Simulation summary

RPBE on r²SCAN geometries gives dissolved Be in Ti5Si3 (P63/mcm) (rich limits set by the pure elements or spontaneous vacancies, ignoring other compounds) (remark: not checked against measurements) an activation energy for interstitial diffusion at equilibrium under Ti-rich conditions, referenced to the most stable site of 2.30 eV and an activation energy for interstitial diffusion at equilibrium under Si-rich conditions, referenced to the most stable site of 1.63 eV.
DFT (PBEsol) predicts that the band of the Si-I stretch of I bonded to Si (mixed with the skeletal bend at SiH2 bonded to I and O; one mode per cell) at the reacting site before the step O-SiH2I* + H2O → O-SiH2(OH)* + HI (earlier: SiH2I2 binds at O-H and loses I as HI) on α-cristobalite SiO2(101) surface with 4.9 single silanol groups per nm² (in-plane cell area of 1.6 nm²) (remark: not checked against measurements; less sure, as it couples to atoms that were held) has an out-of-plane IR intensity per cell of 3.3 km/mol.
BEEF-vdW on rev-vdW-DF2 geometries gives an ordered monolayer of the carboxylic acid C13H23F3O2 (R-COOH → RCOO* + ½ H2, R = 12,12,12-trifluorododecyl) on bare Co(0001) (4.76 molecules per nm², 1 per cell) (remark: not checked against measurements; uncertain by about 0.2 μB) a m_spin(coated FM slab) − m_spin(uncoated FM slab) of 0.0 μB per molecule.
ωB97X-D3(BJ) predicts that the product complex of the gas-phase ligand exchange MoF5 + Al(N(CH3)2)3 → Mo(N(CH3)2)F4 + Al(N(CH3)2)2F (doublet) has an interatomic distance R(Mo-F) for the bond cleaved during the reaction of 4.00 Å, a Mayer bond order for the molybdenum–fluorine bond that undergoes cleavage in the reaction of 0.00, an interatomic distance R(Al-N) for the bond cleaved during the reaction of 3.63 Å, a Mayer bond order for the aluminum–nitrogen bond that undergoes cleavage in the reaction of 0.00, a r_Mo–N (bond formed during the reaction) of 1.91 Å and a Mo–N Mayer BO (bond made in the reaction) of 1.25.
DFT (PBEsol) predicts that interfacial Al in the Ru(0001)/β-Si3N4(0001) coincidence-lattice supercell (Γ = 1/1.58 atoms/nm², 25:3 interface supercell, twisted by 30°, Si3N4 lattice strained 2.6% and 2.6%) (remark: the same calculation in r2SCAN missed its lab check; an idealized interface, with no sites tried inside the Si3N4; the fracture surfaces are metastable; includes a transfer of charge that parted faces wouldn't have) has a solute-induced change in the work of separation per solute atom in the Rice-Wang model, solute on the Si3N4 side after fracture (negative = embrittling) of -0.02 eV.
DFT (r2SCAN) gives Si on C's site next to vanadium (V, which isn't a vacancy) on Si's site in 4H-SiC (P63mc) (4H polytype, charge +3, on the C site with 4 Si at 1.88 to 1.90 Å) (remark: such values missed their lab check; the frozen core may make Si's shifts 10 to 20% too large) a mean Si 2p BE shift vs. defect-free bulk in the initial-state approximation (2 atoms 2.0 Å from the defect centre, lower-valued of 2 groups at this distance) of 1.15 eV, an initial-state chemical shift of the silicon 2p binding energy, referenced to the perfect lattice, for the atom with the higher value of 2 distinct kinds lying 2.0 Å from the centre of the defect of 1.34 eV, a Si 2p initial-state CLS (binding-energy scale, perfect-crystal reference) of one atom at a distance of 2.8 Å from the defect centre of 1.79 eV, an average change in silicon 2p binding energy from its perfect-crystal value for 2 atoms 3.0 Å from the defect center (initial-state approximation) of 1.61 eV and a Si 2p initial-state CLS (binding-energy scale, perfect-crystal reference) of one atom at a distance of 3.1 Å from the defect centre of 1.51 eV.
LAK with a full core hole on r²SCAN geometries predicts that an O atom (neighbours Ga at 1.89 Å (which has 6 O), In at 2.23 Å (6 O), In at 2.26 Å (6 O), In at 2.28 Å (4 O); 3.51 Å from the defect) at an O vacancy (charge 0; the missing O was bonded to 2 In and 2 Ga; nearest metals In at 1.7 Å, Ga at 1.7 Å, In at 2.1 Å, Ga at 2.9 Å and Ga at 3.6 Å) in a-InGaO (In:Ga = 2:1) (smeared by 1 eV, energy axis anchored to the peak position measured for ZnO) (remark: not checked against measurements; a learned potential made the glass; includes a lasting rearrangement of the glass) has an O K-edge absorption cross section at the 1st of 3 peaks of 1.26 Mb, an absolute height of the 2nd of 3 peaks in the oxygen K-edge absorption spectrum of 0.67 Mb and an O K-edge XANES peak cross-section (peak 3 of 3) of 0.80 Mb.
r²SCAN ΔSCF on r²SCAN+rVV10 geometries predicts that an O atom (bonded to H and P; one of 2 alike) of intact adsorbed BuPO3H2 on pristine ruthenium (0001) substrate (surface concentration Γ = 0.63 nm⁻²) (remark: not checked against measurements) has a core-level O 1s binding-energy shift (relative to O bonded to H and P in gaseous BuPO3H2, after adding the adsorbate-free surface's work function) of -1.45 eV, an initial-state part of the O 1s shift (relative to O bonded to H and P in gaseous BuPO3H2, after adding the adsorbate-free surface's work function) of 1.23 eV and a final-state (screening) part of the O 1s shift (relative to O bonded to H and P in gaseous BuPO3H2, after adding the adsorbate-free surface's work function) of -2.68 eV.
HISS predicts that substitutional magnesium (Mg_Ga) near the interface in an amorphous HfO2-on-InGaZnO4 stack, both layers amorphous (at a depth of 3.1 Å in amorphous InGaZnO4 from interface 1) (remark: one site in one model; a metastable level in HSE06; includes a wider rearrangement of the stack; the same calculation in HSE06 missed its lab check) has a thermodynamic transition level ε(0/-1) relative to the valence band maximum of amorphous InGaZnO4 of 1.51 eV.
harmonic transition-state theory on RPBE//rev-vdW-DF2 gives the reaction CH2NH2* → CHNH2* + H* on Al-terminated D023-ZrAl3(110) a log10(k1/s⁻¹), forward step, T = 200 °C of -2.8, a log10(k1/s⁻¹), forward step, T = 300 °C of -0.1, a log10(k1/s⁻¹), forward step, T = 400 °C of 1.9 and a lg(k_rev/s⁻¹) at 300 °C, site-normalised, unit coverages of 8.0.
r²SCAN+rVV10 on r²SCAN geometries gives the recoil ejection of SiI from the surface of hydrogen-terminated silicon (100)-(2×1) with singly capped dimer atoms and 6.8 × 10¹⁴ cm⁻² of iodine in place of hydrogen (COM kick to SiI along the outward normal, 3 Si-Si bonds to slab, group's Si at depth 2.45 Å from topmost atom, A_cell = 1.18 nm², T = 0 K) (remark: the same calculation in r2SCAN missed its lab check on differences between elements' cohesive energies) a ΔE for removal of neutral SiI to infinity (all atoms frozen) of 6.32 eV.
harmonic transition-state theory on rev-vdW-DF2 predicts that the reaction Co(tmeda)Cl2* → CoCl2* + tmeda* on Si-terminated CoSi2(111) precovered with 6.1 I per nm² (1.49 nm² cell, tmeda: tetramethylethylenediamine) (remark: this method missed its lab check on clean surfaces' barriers; the layer rearranges into a higher form than its reference, and a lower one may exist; the search may have missed a lower arrangement of the layer; getting through the layer probably has a higher barrier; may be too fast, as any rise to the separated fragments isn't counted) has a common logarithm of the reaction probability per surface collision from the gas phase at 300 °C, layer blocking not included of -4.6.
harmonic transition-state theory on r²SCAN+rVV10//rev-vdW-DF2 predicts that the reaction Al(CH3CH(CH2)CH3)3* → Al(CH3CH(CH2)CH3)2* + CH3CH(CH2)CH3* on Al/Sc-terminated Al3Sc(111) precovered with 2.0 acac per nm² (2.03 nm² cell, acac: acetylacetonate) (remark: the same calculation in rev-vdW-DF2 missed its lab check on clean surfaces' barriers; the layer rearranges into a higher form than its reference, and a lower one may exist; may be too fast, as any rise to the separated fragments isn't counted) has a log10(k1/s⁻¹), forward step, T = 200 °C of 8.9, a log10(k1/s⁻¹), forward step, T = 300 °C of 9.6, a log10(k1/s⁻¹), forward step, T = 400 °C of 10.2 and a common logarithm of the reaction probability per surface collision from the gas phase at 300 °C, layer blocking not included of -2.4.
PBE0-D3(BJ)/SMD//B3LYP-D4 with no outer waters gives the aqueous conversion of [Co(C2H3O2)3(H2O)3]⁻ (octahedral, quartet, ligand bound by 3 carboxyl O) to [Co(C2H3O2)3(H2O)2]⁻ (octahedral, quartet, ligand bound by 4 carboxyl O) (balanced by liquid water; ligand, in any protonation state: acetate) (remark: not checked against measurements) a standard ΔG at 25 °C of 0.6 kJ/mol.
harmonic transition-state theory on optB88-vdW//rev-vdW-DF2 predicts that the reaction SiBr3I* → SiBr2I* + Br* on Mo/Si-terminated tetragonal MoSi2(110) (remark: the same calculation in rev-vdW-DF2 missed its lab check on barriers; the barrier may be too low, as DFT didn't follow the whole path) has a log10(k1/s⁻¹), forward step, T = 200 °C of 9.1, a log10(k1/s⁻¹), forward step, T = 300 °C of 9.7, a log10(k1/s⁻¹), forward step, T = 400 °C of 10.1, a lg(k_rev/s⁻¹) at 300 °C, site-normalised, unit coverages of 3.5 and a log10 γ at 300 °C, γ = reaction probability per gas-surface collision of 0.0.
ωB97M-V//ωB97X-D3(BJ) gives the gas-phase dissociative electron attachment e⁻ + As(NH2)(OtBu)2 → As(OtBu)2 + NH2⁻ (remark: not checked against measurements) a thermodynamic energy threshold E_thr at 0 K of 2.43 eV.
r²SCAN+rVV10 predicts that rock salt Zn0.67Mg0.33O with In on 12.5% of the cation sites and compensating vacancies on 6.25% of the cation sites (stress-free, one quasi-random Zn23Mg16In6O48 cell) has an effective coordination number of zinc of 5.5, a mean Zn bond length of 2.107 Å, an effective coordination number of magnesium of 5.9, a mean Mg bond length of 2.110 Å, an effective coordination number of indium of 5.8 and a mean In bond length of 2.158 Å.
r²SCAN+rVV10 gives a single Pt adatom on bare Ge(100), with buckled dimers (p(2×2)) (remark: this method missed its lab check on metal adatoms; a lower site may have been missed; one such structure, met by chance) an atomic adsorption energy with respect to the isolated atom, once incorporated into or reconstructing the surface of -5.711 eV.
r²SCAN+rVV10 gives a stepped V(110) surface with a single Al adatom at a close-packed step (remark: this method missed its lab check on metal adatoms) an energy change on adsorbing a free atom at the step's foot (negative if bound) of -4.413 eV.
r²SCAN on r²SCAN+rVV10 geometries gives the reaction Zn-O + H2S → Zn-SH + H-O of one molecule with one Zn-O bond in glassy InGaZnO4 (at one 1.97 Å bond picked for a low transition state and for a low product, with the attacked Zn bonded to 4 O, and the leaving O to 2 Zn and 2 In at angles of 84°, 113° and 166° to the bond) (remark: the same calculation in r2SCAN+rVV10 missed its lab check on reaction energies; a learned potential made the glass; other bonds change too; the search is unsure in glasses with a metal; the attacked bond doesn't fully break) an energy change on reaction, starting from the free gas and the gas-free glass (negative when favoured) of 0.16 eV.
LAK with a full core hole on r²SCAN geometries predicts that an O atom (of a hydroxyl; neighbours Ga at 1.95 Å (which has 5 O), In at 2.16 Å (5 O); H at 0.975 Å; 0.98 Å from the defect) at interstitial H (charge +1; as a hydroxyl; nearest metals Ga at 2.4 Å, Ga at 2.4 Å, In at 2.8 Å, In at 2.9 Å and Ga at 3.0 Å) in amorphous In-Ga oxide (In:Ga = 1:1) (1 eV broadening, energy scale calibrated to ZnO's measured peak) (remark: such values missed their lab check; a learned potential made the glass; includes a lasting rearrangement of the glass) has an E_onset (O K-edge, σ = 0.25 Mb) of 533.44 eV, a center of mass of the O K-edge XAS spectrum between 528 and 548 eV of 539.64 eV, an O K-edge XANES peak energy (peak 1 of 2) of 535.1 eV and a position of the 2nd of 2 oxygen K-edge absorption peaks of 540.3 eV.
DFT (r2SCAN) gives GaAs (F-43m) at 6.25% Sc occupancy of the Ga site (1.4×10²¹ Sc atoms per cm³) (periodic charge-neutral doping, pristine r2SCAN lattice constants, SOC not included) (remark: not checked against measurements) a no. of free carriers per dopant (host conduction or valence band) of 0.00.
r²SCAN+rVV10 predicts that a free-standing (010) film of 5 cation layers cut from monoclinic (P21/c) Hf0.5Zr0.5O2 (Hf and Zr in alternate planes, bare) (remark: not checked against measurements; the k-mesh can miss a band edge) has a mean IE of the two faces of 8.11 eV and an electron affinity referenced to the mean vacuum level of the two surfaces of 4.41 eV.
ωB97M-V//r²SCAN+rVV10 predicts that GaEt3 adsorbed on amorphous HfO2 with 6.7 F per nm² (coverage 0.84 per nm², intact) (remark: not checked against measurements; one small patch, and a learned potential made the glass; the surface is metastable, as it has a lower form) has an E_slab+ads − E_slab − E_ads,free of -1.52 eV.
r²SCAN+rVV10//rev-vdW-DF2 predicts that the surface reaction CH3(ads) + O(ads) → CH2(ads) + OH(ads) on Rh(100) (remark: the same calculation in rev-vdW-DF2 missed its lab check) has a reaction barrier referenced to the separately adsorbed reactants of 1.05 eV.
r²SCAN+rVV10 predicts that a C atom (bonded to H and 2 C, and to 2 W of the surface; C-C 1.45 to 1.47 Å, C-surface W 2.37 to 2.52 Å) of intact adsorbed benzotriazole on pristine tungsten (110) substrate (surface concentration Γ = 0.88 nm⁻²) has a C–H bond length of 1.11 Å and a height relative to the topmost heavy atom of the surface before adsorption of 1.9 Å.
harmonic transition-state theory on rev-vdW-DF2 gives the bond-breaking step CH3OH* → CH2OH* + hydrogen adatom on molybdenum (110) with a preadsorbed CO density of 7.1 nm⁻² (in-plane cell area 1.12 nm²) (remark: this method missed its lab check on clean surfaces' barriers) a log10(k1/s⁻¹), forward step, T = 200 °C of 5.6, a log10(k1/s⁻¹), forward step, T = 300 °C of 6.8, a log10(k1/s⁻¹), forward step, T = 400 °C of 7.6 and a lg(k_rev/s⁻¹) at 300 °C, site-normalised, unit coverages of 6.4.
DFT (r2SCAN) gives a Ga atom (bonded to 4 O; 2.36 Å from the defect) at an O vacancy holding two H (charge +2; as one H on metal and a hydroxyl; the missing O was bonded to 2 Ga and 1 Zn; nearest metals Zn at 1.7 Å, Ga at 1.8 Å, Ga at 3.0 Å, Ga at 3.1 Å and Ga at 3.6 Å) in a-GaZnO (Ga:Zn = 1:1) (remark: not checked against measurements; a learned potential made the glass; includes a lasting rearrangement of the glass; without the cell's charged background, about 0.2 eV higher per unit of positive charge; with the core hole its sign may differ) an initial-state Ga 1s core-level shift (CLS) from the mean Ga binding energy in the defect-free film of 0.00 eV and a defect-induced initial-state shift in the Ga 1s binding energy of the same atom of 0.18 eV.
r²SCAN ΔSCF predicts that an In atom (with a share of the trapped electrons; neighbours O at 2.05, 2.13, 2.18 and 2.19 Å; nearest metal Zn at 2.84 Å; 6.68 Å from the defect) at interstitial H (charge -1; as a hydroxyl; nearest metals Zn at 2.5 Å, Zn at 2.5 Å, Zn at 2.5 Å, Zn at 2.8 Å and Ga at 3.2 Å) in amorphous InGaZnO_x (In/Ga/Zn molar ratio 1/1/4) (remark: not checked against measurements; a learned potential made the glass; it may ionize in a larger cell; metals trap two of the electrons, and in HSE06 such forms are almost never as stable as charge +1; without the cell's charged background, about 0.2 eV higher per unit of positive charge) has a core-electron binding energy shift ΔCEBE of In 3d from the In mean in the defect-free film of -0.45 eV.
r²SCAN with HSE06 band edges predicts that a Pd interstitial defect (Pd_i) in wurtzite beryllia (remark: a lower state may be missing; less sure for a partly filled d or f shell; an unsure finite-size correction; the host's gap may be too narrow) has an E(−2/−4) - E_VBM of 9.21 eV and an E_CBM - E(−2/−4) of 0.35 eV.
DFT (PBEsol) predicts that the band of the Hf-O stretch of O bonded to Hf and two Zr (mixed with the skeletal bend at Zr bonded to seven O; one mode per cell) at the reacting site after the step HfCl4 → HfCl3* + Cl* on bare monoclinic ZrO2(-111) (1.3 nm² cell) (remark: not checked against measurements; the product may have lower forms; rough, from few k-points) has a total in-plane IR intensity per cell (both components added) of 380 km/mol.
PBEsol on r²SCAN geometries gives Nb on Au's site in AuAl2 (Fm-3m) (remark: not checked against measurements) a dissolution energy of Nb with elemental bulk Nb and Au as reference states of 3.94 eV.